Computed values

Crystal & Space group & Functional & Bulk elastic modulus [GPa] \\
\hline
paraelectric SbSI & - & r2SCAN+rVV10 & 22 \\
NbTaCAs & P6_3mc, #186 & r2SCAN meta-GGA & 224 \\
FeRh5Ir2 & I4/mmm & r2SCAN meta-GGA & 279 \\
zirconium zinc sulfide Zr3ZnS & Cmcm, #63 & r2SCAN meta-GGA & 121 \\
hafnium niobium boride HfNb3B4 & Pmm2, #25 & r2SCAN meta-GGA & 252 \\
La3AuTe2 & C2/m & r2SCAN+rVV10 & 58 \\
Mg3RhCu2 intermetallic & P-3m1, #164 & r2SCAN meta-GGA & 92 \\
Sc2Ni2Cu intermetallic & Immm, #71 & r2SCAN meta-GGA & 122 \\
MgIrAuIn intermetallic & P4mm, #99 & r2SCAN meta-GGA & 124 \\
Y3Co2Sn4 intermetallic & C2/m, #12 & r2SCAN meta-GGA & 77 \\
gadolinium lutetium oxide Gd3Lu5O12 & P1, #1 & r2SCAN meta-GGA & 154 \\
AgZnAl14 intermetallic & Amm2, #38 & r2SCAN meta-GGA & 92 \\
Y2FeGa6 & Fm-3m & r2SCAN meta-GGA & 87 \\
Y3Ir2PdSn3 intermetallic & P-62m, #189 & r2SCAN meta-GGA & 118 \\
strontium niobium ruthenium arsenide SrNbRuAs2 & I-4m2, #119 & r2SCAN meta-GGA & 87 \\
Cs3Ga2F9 & P63/mmc & r2SCAN meta-GGA & 25 \\
SrTiRhP2 & I-4m2 & r2SCAN meta-GGA & 81 \\
SrB2S4 & Cc & r2SCAN meta-GGA & 38 \\
Sc7Ag2Te2 & Imm2 & r2SCAN meta-GGA & 73 \\
manganese rhodium telluride MnRhTe4 & P2/m, #10 & r2SCAN+rVV10 & 45 \\
hafnium iron silicide HfFeSi & P-62m, #189 & r2SCAN meta-GGA & 156 \\
MnRh4Ge2 & R-3m & r2SCAN meta-GGA & 199 \\
zirconium titanium nickel antimonide Zr2TiNi4Sb4 & I-42m, #121 & r2SCAN meta-GGA & 119 \\
Ba5Pd2Sn & I4/mcm & r2SCAN meta-GGA & 25 \\
Mg3Ag4Ga intermetallic & I4/mmm, #139 & r2SCAN meta-GGA & 77 \\
potassium erbium sulfide KErS2 & R-3m, #166 & r2SCAN+rVV10 & 52 \\
PdPtZn4 intermetallic & C2/m, #12 & r2SCAN meta-GGA & 149 \\
Ag2ZnF8 & P21/c & r2SCAN meta-GGA & 34 \\
MgPdZn3 intermetallic & P2_1/m, #11 & r2SCAN meta-GGA & 85 \\
La2Ni3Cu intermetallic & Fmmm, #69 & r2SCAN meta-GGA & 86 \\
palladium platinum selenide PdPtSe4 & C2/m, #12 & r2SCAN+rVV10 & 57 \\
Y3Ru3InGa8 intermetallic & Pm-3m, #221 & r2SCAN meta-GGA & 121 \\